## trigonal W<sub>4</sub>Sn<sub>3</sub>S<sub>11</sub> (P3, #143), start: r²SCAN, carriers: holes
G₀W₀@r2SCAN results
G0W0 hole effective mass along the lightest direction: 0.50 m₀
G0W0 hole effective mass along the heaviest direction: 1.29 m₀
assured DOS mass m<sub>d</sub>* for holes from G₀W₀: 0.97 m₀
G0W0 Fermi surface complexity factor for holes: 1.2
assured Fermi surface complexity factor for holes from G0W0: 1.2

## tetragonal BiMgBaH (001) (P4/nmm, #129)
r2SCAN meta-GGA results
surface energy σ: 0.65 J/m^2

## cubic Rh<sub>2</sub>Ge (Fm-3m, #225)
linear response in r2SCAN results
electron-phonon coupling constant λ (r2SCAN): 0.36

## AlSbO4 (Cmmm)
HSE06 hybrid DFT results
calculated electronic band gap: 3.82 eV

## rhombohedral Ba<sub>2</sub>TiTa<sub>2</sub>O<sub>12</sub>B<sub>2</sub> (R-3, #148)
r2SCANh results
high-frequency dielectric constant: 3.70
lowest zone-centre optical mode frequency: 48 cm⁻¹
highest zone-centre vibrational frequency including the LO shift: 1291 cm⁻¹

## tetragonal VTiMgO<sub>4</sub> (P4<sub>1</sub>22, #91)
r2SCAN+U with independent particles and r2SCAN+U's gap results
polarization-dependent absorption edge shift: 0.03 eV
high-frequency dielectric constant ε<sub>∞</sub> in the independent-particle approximation: 6.90
α at λ = 589 nm: 5.20 per μm
photovoltaic efficiency limit for an absorber thickness of 30 nm: 15.4 %

## rhombohedral Sn<sub>3</sub>GeTe<sub>4</sub> (R3m, #160)
r2SCAN meta-GGA results
formation energy from the elements: -0.20 eV atom⁻¹

## cubic SnSc<sub>3</sub>N (Pm-3m, #221), spin-orbit: if heavy
Ziman's formula (on r2SCAN's electron-phonon coupling, with PBEsol's spin-orbit correction) results
r2SCAN phonon-limited temperature coefficient of resistivity α at room temperature with any correction for spin-orbit coupling: 0.395 % per K

## L10 ZnPd (P4/mmm, #123), spin-orbit: if heavy
r2SCAN meta-GGA results
r2SCAN resistivity of a square wire of width 8 nm at room temperature, including any spin-orbit correction: 12.1 μΩ cm

## tetragonal Fe<sub>3</sub>Mg<sub>2</sub>Si<sub>3</sub>N<sub>8</sub> (P-4, #81)
r2SCAN meta-GGA results
shear modulus μ: 94 GPa
E-modulus: 242 GPa

## monoclinic Cu<sub>2</sub>Ca<sub>2</sub>OI<sub>5</sub> (C2/m, #12)
r2SCAN+rVV10 results
bulk modulus: 20 GPa

## NaAgPa2N4 (P-3m1)
HSE06 hybrid DFT results
calculated smallest direct band-gap energy E<sub>g</sub>,dir: 3.08 eV
calculated SOC-corrected band gap: 2.70 eV
ρ<sub>calc</sub>: 8.30 g/cm3
energy relative to competing phases: 90 meV per atom

## monoclinic Ti<sub>2</sub>BaO<sub>3</sub>F<sub>4</sub> (C2/m, #12)
r2SCANh results
formation energy from the elements: -3.73 eV atom⁻¹

## Cu4CdZnO8 (I-4), temperature: 900, bands: hse06, carriers: electrons, doping: 19
phonons at Γ and the response to a field (r2SCAN) results
static relative permittivity supplied to AMSET: 17.5
effective polar phonon frequency in energy units: 27 meV

## half-Heusler yttrium palladium bismuthide
r2SCAN meta-GGA results
bulk modulus: 87 GPa

## cubic SnIn<sub>3</sub>O<sub>6</sub> (Ia-3, #206)
r2SCAN meta-GGA results
minimum principal-axis plasma energy ħω_p,min: 3.10 eV
middle principal plasma frequency normalised by the highest: 1
solar absorptance α<sub>s</sub> (flat surface): 58 %
luminous transmittance in daylight (10 nm film): 96 %
plasmonic figure of merit −ε′/ε″ at 633 nm: 0.00
optical reflectivity at a wavelength of 633 nm: 2 %

## hexagonal W<sub>2</sub>ScC<sub>3</sub> (P6<sub>3</sub>/mmc, #194)
r2SCAN meta-GGA results
V/N: 10.8 Å^3/atom

## orthorhombic In<sub>3</sub>TlS<sub>3</sub> (Pnnm, #58)
r2SCAN meta-GGA results
magnetic moment per atom: 0.00 μB per atom

## tetragonal InMg<sub>3</sub>H<sub>2</sub> (P4mm, #99)
r2SCAN meta-GGA results
magnetic moment per atom: 0.00 μB per atom

## BaGeAs2 (I-42d), temperature: 300
r2SCAN+rVV10 results
lattice thermal conductivity along the c axis at room temperature (BTE, r2SCAN): 0.56 W/(m K)

## rhombohedral Tl<sub>6</sub>MgCs<sub>6</sub>Ge<sub>6</sub> (R-3, #148), temperature: 300
Boltzmann equation in the hybrid HSE06 results
Tr(κ<sub>ph</sub>)/3 at room temperature at the HSE06 level: 0.23 W/(m K)
κ<sub>L</sub> along the lowest-κ direction at room temperature (HSE06, BTE): 0.21 W/(m K)
max/min LTC anisotropy at room temperature (DFT-HSE06 + BTE): 1.09
mean relative phonon linewidth at room temperature (BTE, HSE06): 6.71 %
wave-like tunneling fraction of κ<sub>L</sub> at room temperature from the Boltzmann transport equation with HSE06: 28.12 %

## hexagonal MnNi<sub>2</sub>S<sub>3</sub> (P6<sub>3</sub>/mmc, #194), gap: own, wavelength: 193, period: 100, width: 30, height: 150
Meep, on r2SCAN results
wire-grid polarisation extinction ratio for 193 nm light: 30.8 dB
WGP transmittance at 193 nm: 27 %

## FeSc(BO3)2 (R-3), temperature: 300, grain: 20
r2SCAN+U results
four-phonon contribution to the total scattering rate of heat-carrying phonons at room temperature (BTE, r2SCAN+U): 4.0 %
Λ<sub>50</sub> (r2SCAN+U phonon BTE, 300 K): 34.9 nm

## monoclinic Ga<sub>2</sub>AuCuTe<sub>4</sub> (Pc, #7)
r2SCAN meta-GGA results
magnetic moment per atom: 0.00 μB per atom